Computed values

| crystal | symmetry | system | theory | result |
|---|---|---|---|---|
| orthorhombic SrNb8O14 | Pbam | Al_i | the study of a defect (r2SCAN, against HSE06's band edges) | ΔHf of the defect at EF = E_VBM + Eg/2 in its most favorable growth limit -0.13 eV; interstitial formation energy at mid-gap (elemental reference) -2.11 eV |
| orthorhombic AsS | Pbcn | Cl_i | the study of a defect (r2SCAN+rVV10, against HSE06's band edges) | ΔHf of the defect at EF = E_VBM + Eg/2 in its most favorable growth limit 1.88 eV; interstitial formation energy at mid-gap (elemental reference) 0.68 eV |
| Mg2Sn2AsP3 | C2 | C on P's site | the study of a defect (r2SCAN+rVV10, against HSE06's band edges, with one trapped carrier's self-interaction removed) | ΔHf of the defect at EF = E_VBM + Eg/2 in its most favorable growth limit 2.58 eV; E_form (lowest-energy defect site, midgap EF, growth conditions favouring the defect) 2.58 eV |
| tetragonal MgBeSn2P4 | I-4 | Li_i | the study of a defect (r2SCAN, against HSE06's band edges) | ΔHf of the defect at EF = E_VBM + Eg/2 in its most favorable growth limit 0.57 eV; interstitial formation energy at mid-gap (elemental reference) -0.64 eV |
| cubic ordered Mg0.75Zn0.25Te | P-43m | Na_Mg | the study of a defect (r2SCAN+rVV10, against HSE06's band edges, with one trapped carrier's self-interaction removed) | ΔHf of the defect at EF = E_VBM + Eg/2 in its most favorable growth limit 0.50 eV |
| tetragonal BeZnSi2P4 | I-4 | N_i | the study of a defect (r2SCAN, against HSE06's band edges) | ΔHf of the defect at EF = E_VBM + Eg/2 in its most favorable growth limit 3.49 eV; interstitial formation energy at mid-gap (elemental reference) 1.60 eV |
| GaAl2P3 | Cc | Ag on Ga's site | the study of a defect (r2SCAN, against HSE06's band edges, with one trapped carrier's self-interaction removed) | ΔHf of the defect at EF = E_VBM + Eg/2 in its most favorable growth limit 1.84 eV; E_form (lowest-energy defect site, midgap EF, growth conditions favouring the defect) 1.84 eV |
| NiAs-type MgTe | - | Tl_Mg | the study of a defect (r2SCAN+rVV10, against HSE06's band edges, with one trapped carrier's self-interaction removed) | ΔHf of the defect at EF = E_VBM + Eg/2 in its most favorable growth limit 1.03 eV |
| β-Si3N4 | - | In_Si | the study of a defect (r2SCAN, against HSE06's band edges, with one trapped carrier's self-interaction removed) | ΔHf of the defect at EF = E_VBM + Eg/2 in its most favorable growth limit 2.44 eV |
| BeZnSn2As4 | I-4 | Fe on Sn's site | the study of a defect (r2SCAN, against HSE06's band edges) | ΔHf of the defect at EF = E_VBM + Eg/2 in its most favorable growth limit 0.86 eV; E_form (lowest-energy defect site, midgap EF, growth conditions favouring the defect) 0.86 eV |
| tetragonal AgHg2AlS4 | I-42m | Ni_Al | the study of a defect (r2SCAN, against HSE06's band edges) | ΔHf of the defect at EF = E_VBM + Eg/2 in its most favorable growth limit 0.76 eV |
| rhombohedral Sb2Te3 | R-3m | vanadium-for-antimony substitution | the study of a defect (r2SCAN+rVV10, against HSE06's band edges) | ΔHf of the defect at EF = E_VBM + Eg/2 in its most favorable growth limit 0.03 eV; E_form (lowest-energy defect site, midgap EF, growth conditions favouring the defect) 0.03 eV |
| luzonite-type In0.75Ga0.25As | P-43m | Hg_In | the study of a defect (r2SCAN+rVV10, against HSE06's band edges) | ΔHf of the defect at EF = E_VBM + Eg/2 in its most favorable growth limit 0.77 eV |
| M-type LuTaO4 | C2/c | Ta_Lu | the study of a defect (r2SCAN, against HSE06's band edges) | ΔHf of the defect at EF = E_VBM + Eg/2 in its most favorable growth limit -1.22 eV |
| Al2BiP | I-42d | interstitial C | the study of a defect (r2SCAN+rVV10, against HSE06's band edges) | ΔHf of the defect at EF = E_VBM + Eg/2 in its most favorable growth limit 4.19 eV; interstitial formation energy at mid-gap (elemental reference) 3.66 eV |
| AgCuIn2Te2Se2 | C2 | interstitial O | the study of a defect (r2SCAN+rVV10, against HSE06's band edges) | ΔHf of the defect at EF = E_VBM + Eg/2 in its most favorable growth limit 1.82 eV; interstitial formation energy at mid-gap (elemental reference) -0.58 eV |
| Si2ON2 | Cmc21 | interstitial P | the study of a defect (r2SCAN, against HSE06's band edges) | ΔHf of the defect at EF = E_VBM + Eg/2 in its most favorable growth limit 4.87 eV; interstitial formation energy at mid-gap (elemental reference) 4.87 eV |
| monoclinic Sn3S4 | C2/m | Li_i | the study of a defect (r2SCAN+rVV10, against HSE06's band edges) | ΔHf of the defect at EF = E_VBM + Eg/2 in its most favorable growth limit -0.26 eV; interstitial formation energy at mid-gap (elemental reference) -2.42 eV |
| rhombohedral Sb2SiTe4 | R-3m | Li_i | the study of a defect (r2SCAN+rVV10, against HSE06's band edges) | ΔHf of the defect at EF = E_VBM + Eg/2 in its most favorable growth limit 0.79 eV; interstitial formation energy at mid-gap (elemental reference) -0.87 eV |
| monoclinic ordered Sc0.25Al0.75N | Cm | P_i | the study of a defect (r2SCAN, against HSE06's band edges) | ΔHf of the defect at EF = E_VBM + Eg/2 in its most favorable growth limit 4.76 eV; interstitial formation energy at mid-gap (elemental reference) 4.63 eV |
| tetragonal BiGa2S4 | P4/nnc | Cr_Bi | the study of a defect (r2SCAN, against HSE06's band edges) | ΔHf of the defect at EF = E_VBM + Eg/2 in its most favorable growth limit 1.17 eV |
| rhombohedral La6WO12 | R-3 | Fe_i | the study of a defect (r2SCAN, against HSE06's band edges) | ΔHf of the defect at EF = E_VBM + Eg/2 in its most favorable growth limit 0.38 eV; interstitial formation energy at mid-gap (elemental reference) 0.38 eV |
| MgHgSi2P4 | I-4 | interstitial K | the study of a defect (r2SCAN, against HSE06's band edges) | ΔHf of the defect at EF = E_VBM + Eg/2 in its most favorable growth limit 3.62 eV; interstitial formation energy at mid-gap (elemental reference) 1.91 eV |
| NdSI | R-3m | interstitial H | the study of a defect (r2SCAN+rVV10, against HSE06's band edges) | ΔHf of the defect at EF = E_VBM + Eg/2 in its most favorable growth limit 1.75 eV |